## amorphous Si2N2O, reaction Si-O + H2S → Si-SH + H-O of one molecule with one Si-O bond, at one 1.64 Å bond picked as typical, with the attacked Si bonded to 1 O and 3 N, and the leaving O to 2 Si at an angle of 133° to the bond
transition-state theory on r2SCAN+rVV10 results
remark: not checked against measurements; a learned potential made the glass; other bonds change too; the attacked bond doesn't fully break; no tunnelling or back reaction
log10 of the rate per bond in s⁻¹ (in equilibrium with the gas at 1 bar, 400 °C): -24.8
log10 of the rate per bond in s⁻¹ (in equilibrium with the gas at 1 bar, 900 °C): -12.2

## vitreous HfSiO$_4$, reaction Hf-O + CH3OH → Hf-OCH3 + H-O of one molecule with one Hf-O bond, cleavage of one 2 Å bond chosen for a low-lying transition state, between an attacked Hf bonded to 6 O and a leaving O bonded to 1 Si and 1 Hf with a bond angle of 164°
transition-state theory on r2SCAN+rVV10 results
remark: not checked against measurements; a learned potential made the glass; other bonds change too; may be several orders of magnitude too high; the search is unsure in glasses with a metal; no tunnelling or back reaction
log10 of the rate per bond in s⁻¹ (in equilibrium with the gas at 1 bar, 25 °C): 8.9

## vitreous As$_2$Se$_3$, reaction As-Se + HCl → As-Cl + H-Se of one molecule with one As-Se bond, at one 2.4 Å bond picked as typical, with the attacked As bonded to 3 Se, and the leaving Se to 1 Se and 1 As at an angle of 97° to the bond
transition-state theory on r2SCAN+rVV10 results
remark: not checked against measurements; a learned potential made the glass; other bonds change too; may be several orders of magnitude too high; the highest of 2 saddles; includes a lasting rearrangement of the glass; no tunnelling or back reaction
log10 of the rate per bond in s⁻¹ (in equilibrium with the gas at 1 bar, 25 °C): -9.5

## vitreous InGaZnO$_4$, reaction Ga-O + H2O → Ga-OH + H-O of one molecule with one Ga-O bond, one typical bond, r(Ga–O) = 1.84 Å, CN(attacked Ga) = 4 O, CN(leaving O) = 2 Ga + 1 Zn, θ at O = 118°, 122° relative to the bond
transition-state theory on r2SCAN+rVV10 results
remark: not checked against measurements; a learned potential made the glass; other bonds change too; the search is unsure in glasses with a metal; the attacked bond doesn't fully break; includes a lasting rearrangement of the glass; no tunnelling or back reaction
log10 of the rate per bond in s⁻¹ (in equilibrium with the gas at 1 bar, 400 °C): -5.3
log10 of the rate per bond in s⁻¹ (in equilibrium with the gas at 1 bar, 900 °C): -1.0

## amorphous SiO_x (x = 1.5) in a supercell of composition Si$_{44}$O$_{66}$, reaction Si-O + NH3 → Si-NH2 + H-O of one molecule with one Si-O bond, one typical bond, r = 1.61 Å, θ(Si–O–Si) = 165°, nearest neighbors of attacked Si: 4 O, of leaving O: 2 Si
transition-state theory on r2SCAN+rVV10 results
remark: not checked against measurements; the glass is a bond-switching model; other bonds change too; may be several orders of magnitude too high; no tunnelling or back reaction
log10 of the rate per bond in s⁻¹ (in equilibrium with the gas at 1 bar, 25 °C): -30.2

## vitreous Nb$_2$O$_5$, reaction Nb-O + CH3OH → Nb-OCH3 + H-O of one molecule with one Nb-O bond, one typical bond, r = 1.83 Å, θ(Nb–O–Nb) = 136°, nearest neighbors of attacked Nb: 5 O, of leaving O: 2 Nb
transition-state theory on r2SCAN+rVV10 results
remark: not checked against measurements; a learned potential made the glass; other bonds change too; the search is unsure in glasses with a metal; the attacked bond doesn't fully break; includes a lasting rearrangement of the glass; the search may have missed a lower form; no tunnelling or back reaction
log10 of the rate per bond in s⁻¹ (in equilibrium with the gas at 1 bar, 400 °C): -0.5
log10 of the rate per bond in s⁻¹ (in equilibrium with the gas at 1 bar, 900 °C): 1.4

## amorphous GeS2, reaction Ge-S + H2 → Ge-H + H-S of one molecule with one Ge-S bond, at one 2.25 Å bond picked for a low transition state, with the attacked Ge bonded to 4 S, and the leaving S to 2 Ge at an angle of 104° to the bond
transition-state theory on r2SCAN+rVV10 results
remark: not checked against measurements; a learned potential made the glass; other bonds change too; the highest of 2 saddles; rough, as the saddle's unstable mode wasn't resolved; includes a lasting rearrangement of the glass; a higher saddle may lie on the way; no tunnelling or back reaction
log10 of the rate per bond in s⁻¹ (in equilibrium with the gas at 1 bar, 400 °C): 1.2
log10 of the rate per bond in s⁻¹ (in equilibrium with the gas at 1 bar, 900 °C): 3.6